First-principles data

Crystal, Case, Functional, Remark, "E_pot − E_pot(slab at rest, projectile at ∞) [eV]"
"Si(100)-(2×1), with one Br on each dimer atom", "one impact of a neutral 5 eV Cl atom, incident along the normal, on a line that passes 0.93 Å from Br 2.1 Å above the top and 0.70 Å from Si at the top, slab at 0 K, at the moment of the greatest force on the projectile", r2SCAN meta-GGA, "not checked against measurements; one trajectory, not a mean", 2.68
bare amorphous Al2O3, "one impact of a neutral 15 eV Ar atom, incident along the normal, aimed at a point 0.1 Å from the highest atom, which is O, on a line that passes 0.10 Å from O at the top and 1.49 Å from Al 0.5 Å below the top, slab at 0 K, at the moment of the greatest force on the projectile", PBEsol on r2SCAN geometries, "not checked against measurements; one trajectory, not a mean; a learned potential made the glass", 5.13